Crystal & System & Theory & Remark & log10(k/s⁻¹) from the adsorbed state at 300 °C & log10(k/s⁻¹) from the adsorbed state at 400 °C \\
\hline
hydroxylated α-cristobalite SiO₂(101) with 4.9 single silanols per nm² & reaction O-SiH2Me* + O3 → O-SiHMe(OOOH)* (oxidant's insertion; following O-H* + SiH3Me → O-SiH2Me* + H2; the grafted Si is bonded to one O of the surface), 1.63 nm² cell & transition-state theory on r2SCAN+rVV10 & not checked against measurements; one determinant describes ozone poorly & 9.8 & 10.0 \\